gaseous Si(NMe2)3(SMe); PBE0-D3(BJ); d(Si-N), centre to ligand: 1.719 Å; d(Si-S), centre to ligand: 2.150 Å; q(Si) of the central atom, IAO: 1.32 e; Q_Bader of the central Si: 3.06 e
the second intermediate in the aqueous cleavage of the Si-N bond of Si(SiH3)2(NH2)-NHSiH3 (a cluster model of silicon-rich nitride) by acid hydrolysis with H3O⁺, 3 further explicit waters, etchant at 1 mol/L, associative path; at this point: adduct; B3LYP-D4/C-PCM; length of the Si–N bond to the leaving group: 2.091 Å; length of the new Si-O bond: 1.667 Å; new bond–leaving group bond angle: 84 degrees
third transition state in the aqueous cleavage of the Si-N bond of SiF3-NHSiH3 (a cluster model of silicon nitride) by water, 3 further explicit waters, in pure water, associative path; at this point: H transfer; B3LYP-D4/C-PCM; length of the Si–N bond to the leaving group: 1.794 Å; imaginary-mode frequency νi (magnitude): 911 cm-1
intermediate in the aqueous cleavage of the Si-N bond of Si(CH3)(OH)2-NHSiH3 (a cluster model of SiCN) by water (helped by H3PO4), 3 further explicit waters, etchant at 1 mol/L, associative path; at this point: adduct; B3LYP-D4/C-PCM; length of the Si–N bond to the leaving group: 2.017 Å
third intermediate in the aqueous cleavage of the Si-N bond of Si(OSiH3)(NH2)2-NHSiH3 (a cluster model of silicon oxynitride) by HF with H3O⁺, 3 further explicit waters, etchant at 1 mol/L, its parts already together, associative path; at this point: adduct; B3LYP-D4/C-PCM; length of the Si–N bond to the leaving group: 1.794 Å; length of the new Si-F bond: 1.708 Å; new bond–leaving group bond angle: 172 degrees
fifth transition state in the aqueous cleavage of the Si-N bond of Si(OSiH3)(NH2)2-NHSiH3 (a cluster model of silicon oxynitride) by acid hydrolysis with H3O⁺, 3 further explicit waters, etchant at 1 mol/L, associative path; at this point: 3 H transfers; B3LYP-D4/C-PCM; length of the Si–N bond to the leaving group: 1.852 Å; imaginary-mode frequency νi (magnitude): 724 cm-1
the third intermediate in the aqueous cleavage of the Si-N bond of SiF3-N(SiH3)2 (a cluster model of silicon nitride) by HF2⁻, 3 further explicit waters, etchant at 1 mol/L, associative path; at this point: adduct; B3LYP-D4/C-PCM; length of the Si–N bond to the leaving group: 1.999 Å
first intermediate of Si-N bond cleavage by HF in the silicon nitride cluster model Si(OH)F2-NHSiH3 in water, 3 further explicit waters, etchant at 1 mol/L, associative path; at this point: adduct; B3LYP-D4/C-PCM; length of the Si–N bond to the leaving group: 1.719 Å
transition state of the gas-phase silylation Si(CH3)3(N(CH3)2) + Si2H6 → CH3Si(CH3)2SiH3 + SiH3N(CH3)2, singlet PES; ωB97X-D3(BJ); forming Si–N bond length: 1.80 Å; MBO of the forming Si–N bond: 0.84
second transition state in the aqueous cleavage of the Si-N bond of Si(NH2)3-NHSiF3 (a cluster model of silicon nitride) by F⁻, 3 further explicit waters, etchant at 1 mol/L, associative path; at this point: Si-N breaks; B3LYP-D4/C-PCM; length of the Si–N bond to the leaving group: 3.264 Å; imaginary-mode frequency νi (magnitude): 52 cm-1
second transition state in the aqueous cleavage of the Si-N bond of SiF-NH at a corner of the cage Si4(NH)6, whose other corners bear H (a cluster model of silicon nitride) by HF with H3O⁺, 3 further explicit waters, etchant at 1 mol/L, its parts already together, associative path; at this point: Si-N breaks; B3LYP-D4/C-PCM; length of the Si–N bond to the leaving group: 2.340 Å; imaginary-mode frequency νi (magnitude): 114 cm-1
second intermediate formed during Si–N scission of the Si3N4 model cluster Si(NH2)2F-NHSiH3 by OH⁻ in water, 3 further explicit waters, etchant at 1 mol/L, associative path; at this point: adduct; B3LYP-D4/C-PCM; length of the Si–N bond to the leaving group: 2.126 Å; length of the new Si-O bond: 1.658 Å; new bond–leaving group bond angle: 88 degrees
intermediate in the aqueous cleavage of the Si-N bond of Si(OH)3-NHSiH3 (a cluster model of silicon nitride) by HF with H3PO4, 3 further explicit waters, etchant at 1 mol/L, its parts already together, associative path; at this point: adduct; B3LYP-D4/C-PCM; length of the Si–N bond to the leaving group: 1.995 Å; length of the new Si-F bond: 1.696 Å; new bond–leaving group bond angle: 176 degrees
fourth intermediate in the aqueous cleavage of the Si-N bond of Si(NH2)2-NH in the ring Si(NH2)2NH(SiH2NH) (a cluster model of silicon nitride) by acid hydrolysis with H3O⁺, 3 further explicit waters, etchant at 1 mol/L, associative path; at this point: adduct; B3LYP-D4/C-PCM; length of the Si–N bond to the leaving group: 2.087 Å; length of the new Si-O bond: 1.650 Å; new bond–leaving group bond angle: 94 degrees
gaseous Si(NEtMe)(OMe)2⁻, singlet, anion of: (ethylmethylamido)dimethoxosilicon; ωB97X-D3(BJ); internuclear separation R(Si–N): 1.791 Å; shortest Si–O bond length (central atom to ligand): 1.743 Å; max. central atom-ligand distance d(Si-O): 1.757 Å; smallest N–Si–O bond angle: 98 degrees; widest N–Si–O angle: 99 degrees; ∠O–Si–O: 94 degrees
transition state of the gas-phase protolysis Si(CH3)3(N(CH3)2) + HCOOH → Si(CH3)3(OCHO) + HN(CH3)2, singlet PES; ωB97X-D3(BJ); d(Si–N) of the breaking bond: 2.08 Å; Si–N Mayer BO (bond being broken): 0.58; d(H–O) of the breaking bond: 1.77 Å; H–O Mayer BO (bond being broken): 0.15; forming Si–O bond length: 1.90 Å; MBO of the forming Si–O bond: 0.65
the fourth transition state in the aqueous cleavage of the Si-N bond of Si(NH2)2(OH)-NHSiH3 (a cluster model of silicon nitride) by HF with H3O⁺, 3 further explicit waters, etchant at 1 mol/L, its parts already together, associative path; at this point: 3 H transfers; B3LYP-D4/C-PCM; length of the Si–N bond to the leaving group: 1.818 Å; imaginary-mode frequency νi (magnitude): 445 cm-1
third intermediate in the aqueous cleavage of the Si-N bond of Si(NH2)(OH)2-NH2 (a cluster model of silicon nitride) by OH⁻, 3 further explicit waters, etchant at 1 mol/L, associative path; at this point: adduct; B3LYP-D4/C-PCM; length of the Si–N bond to the leaving group: 1.760 Å
reactant complex of the gas-phase ligand exchange Cu(Me-amd) + Si2H6 → CuH + CH3NC(CH3)N(CH3)SiH2SiH3, singlet; Me-amd: N,N'-dimethylacetamidinate; ωB97X-D3(BJ); silicon–nitrogen distance for the bond that the reaction forms: 3.41 Å; Mayer bond index of the Si-N bond that the reaction creates: 0.07
second transition state (TS2) for breaking the Si-N bond of the Si3N4 model cluster SiF3-N(SiH3)2 with HF2⁻(aq), 3 further explicit waters, etchant at 1 mol/L, associative path; at this point: Si-F forms and H transfer; B3LYP-D4/C-PCM; length of the Si–N bond to the leaving group: 1.765 Å; imaginary-mode frequency νi (magnitude): 126 cm-1; forming Si–F bond distance: 2.327 Å; ∠(incoming group···central atom–leaving group): 179 degrees
second transition state in the aqueous cleavage of the Si-N bond of Si(SiH3)(NH2)2-NHSiH3 (a cluster model of silicon-rich nitride) by acid hydrolysis with H3O⁺, 3 further explicit waters, etchant at 1 mol/L, associative path; at this point: H transfer; B3LYP-D4/C-PCM; length of the Si–N bond to the leaving group: 1.738 Å; imaginary-mode frequency νi (magnitude): 272 cm-1
product complex of the gas-phase reaction Si(CH3)2(N(CH3)2)2 + Si(OCH3)(OSiH3)3 → Si(CH3)2(OCH3)(N(CH3)2) + Si(OSiH3)3(N(CH3)2), singlet; second reactant: a molecular model of a methoxy group; surface modeled: silica; ωB97X-D3(BJ); silicon–nitrogen distance for the bond that the reaction forms: 1.69 Å; Mayer bond index of the Si-N bond that the reaction creates: 1.18
third intermediate in the aqueous cleavage of the Si-N bond of Si(NH2)3-NHSi(OH)3 (a cluster model of silicon nitride) by OH⁻, 3 further explicit waters, etchant at 1 mol/L, associative path; at this point: adduct; B3LYP-D4/C-PCM; length of the Si–N bond to the leaving group: 1.958 Å; length of the new Si-O bond: 1.668 Å; new bond–leaving group bond angle: 92 degrees
third transition state in the aqueous cleavage of the Si-N bond of SiH(NH2)2-NHSiH3 (a cluster model of hydrogen-rich nitride or polysilazane) by HF with H3O⁺, 3 further explicit waters, etchant at 1 mol/L, its parts already together, associative path; at this point: 3 H transfers; B3LYP-D4/C-PCM; length of the Si–N bond to the leaving group: 1.836 Å; imaginary-mode frequency νi (magnitude): 323 cm-1
the second transition state in the aqueous cleavage of the Si-N bond of Si(NH2)3-NHBH2 (a cluster model of SiBN) by OH⁻, 3 further explicit waters, etchant at 1 mol/L, associative path; at this point: Si-N breaks and H transfer; B3LYP-D4/C-PCM; length of the Si–N bond to the leaving group: 2.584 Å; imaginary-mode frequency νi (magnitude): 161 cm-1
TS3 (Si–N bond cleavage by HF, Si nitride model cluster Si(NH2)3-NHSi(OH)3, aqueous phase), 3 further explicit waters, etchant at 1 mol/L, associative path; at this point: H transfer; B3LYP-D4/C-PCM; length of the Si–N bond to the leaving group: 2.065 Å; imaginary-mode frequency νi (magnitude): 846 cm-1
sixth transition state in the aqueous cleavage of the Si-N bond of Si(NH2)2F-NHSiH3 (a cluster model of silicon nitride) by HF with acetic acid, 3 further explicit waters, etchant at 1 mol/L, its parts already together, associative path; at this point: Si-N breaks; B3LYP-D4/C-PCM; length of the Si–N bond to the leaving group: 2.974 Å; imaginary-mode frequency νi (magnitude): 73 cm-1
second transition state in the aqueous cleavage of the Si-N bond of Si(OH)2-NH in the ring Si(OH)2NH(SiH2NH) (a cluster model of silicon nitride) by water (helped by H3PO4), 3 further explicit waters, etchant at 1 mol/L, associative path; at this point: Si-N breaks and 2 H transfers; B3LYP-D4/C-PCM; length of the Si–N bond to the leaving group: 2.125 Å; imaginary-mode frequency νi (magnitude): 487 cm-1
fourth transition state in the aqueous cleavage of the Si-N bond of Si(CH3)(NH2)2-NHSiH3 (a cluster model of SiCN) by water, 3 further explicit waters, in pure water, associative path; at this point: Si-N breaks; B3LYP-D4/C-PCM; length of the Si–N bond to the leaving group: 2.466 Å; imaginary-mode frequency νi (magnitude): 136 cm-1
first intermediate in the aqueous cleavage of the Si-N bond of Si(OH)F2-NHSiH3 (a cluster model of silicon nitride) by HF with H3O⁺, 3 further explicit waters, etchant at 1 mol/L, its parts already together, associative path; at this point: adduct; B3LYP-D4/C-PCM; length of the Si–N bond to the leaving group: 1.735 Å
second intermediate formed during Si–N scission of the Si3N4 model cluster Si(NH2)3-NHSiH3 by HF2⁻ in water, 3 further explicit waters, etchant at 1 mol/L, associative path; at this point: adduct; B3LYP-D4/C-PCM; length of the Si–N bond to the leaving group: 1.850 Å; length of the new Si-F bond: 1.723 Å; new bond–leaving group bond angle: 90 degrees
TS2 of Si-N scission by H2SO4(aq) (silicon nitride modeled as the cluster Si(NHSiH3)3-NH2), 3 further explicit waters, etchant at 1 mol/L, its parts already together, associative path; at this point: 2 H transfers; B3LYP-D4/C-PCM; length of the Si–N bond to the leaving group: 2.016 Å; imaginary-mode frequency νi (magnitude): 256 cm-1